When a sheet of Pb3GeSSe2Te is calculated with GGA-PBE (remark: doubtful), the VBM depth below vacuum is 4.6 eV. When a sheet of Sb4S3SeTe2 (+4% uniaxial strain along the shortest lattice vector, other dimensions fixed) is calculated with SCAN (remark: doubtful), the VBM depth below vacuum is 5.5 eV.